First-principles data

MACE-MPA-0 (machine-learned potential) gives Li$_2$HfO$_3$ (Immm) a total energy with respect to the C2/c-ordered phase of 7.745 meV atom⁻¹.

r2SCAN meta-GGA predicts that Ta$_3$WC$_4$ (C2/m) (C2/m order with 46% unlike pairs) (remark: doubtful: it includes the strain energy of another functional's geometry) has a total energy with respect to the C2/c-ordered phase of -4.745 meV atom⁻¹.